crystal; case; method; remark; result
methylated amorphous SiO2 with 2.8 Si-CH3/nm² and 1.4 OH/nm² (model of SiOCH); (1-ethyl-1,4-cyclohexadiene)(ethylbenzene)ruthenium adsorbed, 1.45 nm² cell, gas at 10 Pa; transition-state theory on ωB97M-V//r²SCAN+rVV10; "not checked against measurements; one patch of a glass that a learned potential made; the slab may have a lower form"; log10 of the equilibrium fractional coverage by the intact molecule, ignoring reactions (250 °C) -5.6
clean ruthenium (0001) surface; "tetraisopropoxohafnium adsorbed on a full inhibitor layer of (dimethylamino)trimethylsilane (bound by SiMe3(NMe2) → SiC5H14N* + ½ H2; 1.9 per nm²), 1.57 nm² cell, gas at 10 Pa"; transition-state theory on rev-vdW-DF2//r²SCAN+rVV10; "not checked against measurements; with estimated vibrations"; log10 of the equilibrium fractional coverage by the intact molecule, ignoring reactions (250 °C) -15.0
bare W(110); "MoCl5 adsorbed on a full inhibitor layer of (dimethylamino)trimethylsilane (bound by SiMe3(NMe2) → SiC5H14N* + ½ H2; 2.0 per nm²), 1.48 nm² cell, gas at 10 Pa"; transition-state theory on rev-vdW-DF2//r²SCAN+rVV10; "not checked against measurements; its electronic state is in doubt; the inhibitors move aside, over an unknown barrier; with estimated vibrations"; log10 of the equilibrium fractional coverage by the intact molecule, ignoring reactions (400 °C) 0.0
clean molybdenum (110) surface; "MoOCl4 adsorbed on a full inhibitor layer of 3-hexyne (bound by hexyne → C6H9* + ½ H2; 3.3 per nm²), 1.54 nm² cell, gas at 10 Pa"; transition-state theory on r²SCAN+rVV10; "not checked against measurements; the adsorbed precursor is ionized, so this holds only at about one per cell; with estimated vibrations"; log10 of the equilibrium fractional coverage by the intact molecule, ignoring reactions (400 °C) 0.0
a-HfO2 with a surface OH coverage of 6.7 per nm²; N,N-dimethylaniline adsorbed, 1.19 nm² cell, gas at 10 Pa; transition-state theory on ωB97M-V//r²SCAN+rVV10; "not checked against measurements; one patch of a glass that a learned potential made"; log10 of the equilibrium fractional coverage by the intact molecule, ignoring reactions (250 °C) -2.2
clean copper (111) surface; "tetrakis(dimethylamido)hafnium adsorbed on a full inhibitor layer of pivalic acid (bound by tBuCOOH → C5H9O2* + ½ H2; 3.4 per nm²), less one molecule per cell,, 1.48 nm² cell, gas at 10 Pa"; transition-state theory on optB88-vdW//r²SCAN+rVV10; "not checked against measurements; the inhibitors move aside, over an unknown barrier; with estimated vibrations"; log10 of the equilibrium fractional coverage by the intact molecule, ignoring reactions (250 °C) -6.6
β-Si3N4(0001) with 6.0 OH and 6.0 NH per nm², carrying the product of O-H* + MoO2Br2 → O-MoO2Br* + HBr; H2 adsorbed, 1.50 nm² cell, gas at 10 Pa; transition-state theory on HSE06-D3(BJ)//r²SCAN+rVV10; "not checked against measurements; the reference surface relaxed to a lower form; the slab has a lower form"; log10 of the equilibrium fractional coverage by the intact molecule, ignoring reactions (250 °C) -7.9
pristine (100) surface of TiN; "MoCl5 adsorbed on a full inhibitor layer of hexafluoroacetylacetone (enol) (bound by Hhfac → C5HO2F6* + ½ H2; 2.8 per nm²), less one molecule per cell,, 1.78 nm² cell, gas at 10 Pa"; transition-state theory on rev-vdW-DF2//r²SCAN+rVV10; "not checked against measurements; its electronic state is in doubt; with estimated vibrations"; log10 of the equilibrium fractional coverage by the intact molecule, ignoring reactions (400 °C) 0.0
a-Al2O3 with a surface OH coverage of 7.2 per nm²; "bis(cyclopentadienyl)dihydridomolybdenum adsorbed on a full inhibitor layer of bis(dimethylamino)dimethylsilane (bound by SiMe2(NMe2)2 + H* → SiC4H12N* + C2H7N; 1.8 per nm²), less one molecule per cell,, 1.11 nm² cell, gas at 10 Pa"; transition-state theory on r²SCAN+rVV10; "not checked against measurements; one patch of a glass that a learned potential made; the slab has a lower form; with estimated vibrations"; log10 of the equilibrium fractional coverage by the intact molecule, ignoring reactions (250 °C) -3.2
a-TiO2 with a surface OH coverage of 4.1 per nm²; "MoCl5 adsorbed on a full inhibitor layer of butylphosphonic acid (bound by BuPO3H2 + OH* → PC4H10O3* + H2O; 3.4 per nm²), 1.46 nm² cell, gas at 10 Pa"; transition-state theory on optB88-vdW//r²SCAN+rVV10; "not checked against measurements; one patch of a glass that a learned potential made; with estimated vibrations"; log10 of the equilibrium fractional coverage by the intact molecule, ignoring reactions (400 °C) -6.3
a-Ta2O5 with a surface OH coverage of 4.7 per nm²; tetrakis(dimethylamido)molybdenum adsorbed, 1.27 nm² cell, gas at 10 Pa; transition-state theory on optB88-vdW//r²SCAN+rVV10; "not checked against measurements; one patch of a glass that a learned potential made; the slab has a lower form"; log10 of the equilibrium fractional coverage by the intact molecule, ignoring reactions (250 °C) -5.4